According to r2SCAN, an Al-on-La substitution next to the O vacancy in hexagonal La2O3 (P-3m1, No. 164) (Q = +1, O site with 6 nearest neighbours, C1 (near-Cs) symmetry) has a mean separation of the defect's aluminum atom from 4 neighbouring oxygen atoms of 1.802 Å and a total spin magnetic moment of 1 Bohr magnetons.